Simulation summary

CHC adsorbed on the N termination of epsilon-TaN(10-11); rev-vdW-DF2; net Bader charge on the adsorbate: -1.50 e; work function change on adsorption (one adsorbate per 1.12 nm²): 0.10 eV; highest harmonic wavenumber of the adsorbate: 2864 cm-1
Mo(N(CH3)2)4 adsorbed on Mo(110) precovered with 9.1 O per nm², 1.75 nm² surface supercell; rev-vdW-DF2; net Bader charge on the adsorbate: -0.07 e; work function change on adsorption: -1.55 eV; highest harmonic wavenumber of the adsorbate: 3102 cm-1
cyclo-C(CHCH3)CCHCHCH adsorbed on Ru(10-15); rev-vdW-DF2; net Bader charge on the adsorbate: -0.84 e; work function change on adsorption (one adsorbate per 1.35 nm²): -0.46 eV; highest harmonic wavenumber of the adsorbate: 3075 cm-1
BH3 on unpassivated, bare Rh(111), molecular adsorbate, areal density 1.01 nm⁻²; r2SCAN+rVV10; net Bader charge on the adsorbate: -0.06 e; work function change on adsorption: -0.18 eV
WCl6 adsorbed on bare NiAl(110), coverage 1.08 per nm², intact; r2SCAN+rVV10 (remark: partly dissociated, with a bond stretched by over 18%; at best metastable, as a reacted form is lower in r2SCAN+rVV10); net Bader charge on the adsorbate: -2.09 e; work function change on adsorption: 0.75 eV; magnitude of the adsorbate's Hirshfeld spin moment: 0.73 μB
CoCp(CO)2 adsorbed on bare Si(100), with buckled dimers (p(2×2)), molecular adsorbate, areal density 0.85 nm⁻²; r2SCAN+rVV10 (remark: partly dissociated, with a bond stretched by over 18%); net Bader charge on the adsorbate: -0.70 e; vacuum level shift on adsorption: -0.98 eV
chain-C6 adsorbed on Ir(211), chain-C6: a chain of bare carbon atoms; rev-vdW-DF2; net Bader charge on the adsorbate: -1.33 e; work function change on adsorption (one adsorbate per 1.09 nm²): -0.02 eV; highest harmonic wavenumber of the adsorbate: 1270 cm-1
HfCl4 adsorbed on fluorinated rutile TiO2(110), with 5.2 terminal F and 5.2 bridging F per nm², coverage 0.87 per nm², intact; r2SCAN+rVV10 (remark: the surface is metastable, as it has a lower form); net Bader charge on the adsorbate: 0.22 e; vacuum level shift on adsorption: 0.70 eV